Simulation summary

| crystal | space group | system | method | remark | formation energy from the elements [eV per atom] | measured |
|---|---|---|---|---|---|---|
| TiV$_3$O$_8$ | C2/m, monoclinic | - | PBEsol | - | -2.58 | - |
| W$_2$TiMoSi$_8$ | P-1, triclinic | - | rVV10 | doubtful: it includes the strain energy of another functional's geometry | -0.27 | - |
| boron nitride | Fmm2, orthorhombic | - | r2SCAN | doubtful: it includes the strain energy of another functional's geometry | -1.42 | BN (hexagonal, P63/mmc): formation enthalpy = -60.2 kcal/mol, or -1.31 eV/atom (298 K, fluorine combustion calorimetry) |
| MgCdZnO3 | Cm | - | PBEsol | - | -1.69 | - |
| Cu4BiP3S4 | Pm | - | PET-MAD-S 1.6 (machine-learned potential) | - | -0.25 | - |
| ordered Hf$_{0.75}$Zr$_{0.25}$N | Pm-3m, cubic | - | PET-OMAD-S (machine-learned potential) | - | -1.95 | - |
| Y$_2$ScAlN$_4$ | I4/mmm, tetragonal | - | r2SCAN | - | -1.63 | - |
| Hg2Zn4Se5Te | P3m1 | - | PBEsol | - | -0.43 | - |
| IGZO | R3m, rhombohedral | - | LDA | doubtful: it includes the strain energy of another functional's geometry | -1.96 | - |
| tetradymite-type Sb$_2$SeTe$_2$ | - | - | PBE+D3(BJ) | - | -0.19 | - |
| ordered AlP$_{0.5}$As$_{0.5}$ | Cm, monoclinic | - | SCAN | doubtful: it includes the strain energy of another functional's geometry | -0.68 | - |
| RuNiCu$_3$ | I4mm, tetragonal | - | PBEsol | - | 0.17 | - |
| CsKAgSbCl$_6$ | F-43m, cubic | - | PBE | - | -1.28 | - |
| La2Cu2In | P4/mbm | - | PBE | - | -0.35 | - |
| Sr$_2$TiSnO$_6$ | Fm-3m, cubic | - | SevenNet-0 (machine-learned potential) | - | -2.71 | - |
| Fe$_2$Pt$_3$Ni | P2/m, monoclinic | - | SevenNet-0 (machine-learned potential) | - | -0.15 | - |
| YPtCd | I4mm, tetragonal | - | PBEsol | - | -0.74 | - |
| Y$_4$NiPt$_3$Sb$_4$ | P-43m, cubic | - | SevenNet-l3i5 (machine-learned potential) | - | -1.15 | - |
| MgCd4ZnSeS5 | Pm | - | LDA | - | -0.80 | - |
| VPt$_3$Se$_8$ | P-3m1, trigonal | isolated sheet, 1L nanosheet | PET-OMat-S (machine-learned potential) | doubtful: it includes the strain energy of another functional's geometry | -0.40 | - |
| rock-salt cesium iodide | - | - | PBE+D3(BJ) | doubtful: it includes the strain energy of another functional's geometry | -1.80 | CsI (Pm-3m): formation enthalpy = -337 kJ/mol (298 K) |
| ordered In$_4$Se$_{0.5}$S$_{2.5}$ | P2/m, monoclinic | - | SevenNet-0 (machine-learned potential) | doubtful: it relaxed to a cell whose proportions differ from the given one's by over 8% | -0.45 | - |
| ordered TiSi$_{0.5}$Ge$_{0.5}$ | P-6m2, hexagonal | - | PBEsol | - | -0.44 | - |
| Ba$_2$AlSb | Amm2, orthorhombic | - | PBE+D3(BJ) | doubtful: it includes the strain energy of another functional's geometry | -0.62 | - |
| SnPtS$_2$Se$_2$ | C2/m, monoclinic | isolated sheet, 1L nanosheet | PBE+D3(BJ) | - | -0.32 | - |
| MgNb2O5 | Cmcm | - | PBE | doubtful: it includes the strain energy of another functional's geometry | -2.51 | - |
| tellurium trioxide | R-3c, rhombohedral | - | PBE+D4 | doubtful: it includes the strain energy of another functional's geometry | -0.46 | formation enthalpy = -348 kJ/mol (298 K) |
| Cd$_2$ZnTe$_3$ | P3m1, trigonal | - | AM05 | doubtful: it includes the strain energy of another functional's geometry | -0.30 | - |
| AlIn$_2$GaTe$_4$ | I422, tetragonal | - | PBEsol | - | -0.11 | - |
| ZrMo2O8 | P-3m1 | - | r2SCAN+rVV10 | doubtful: it includes the strain energy of another functional's geometry | -2.58 | - |
| AuPdZn2 | Fm-3m | - | PET-OMat-S (machine-learned potential) | - | -0.39 | - |
| ordered Mg$_{0.25}$Zn$_{0.75}$O | Cm, monoclinic | - | PBEsol | - | -1.80 | - |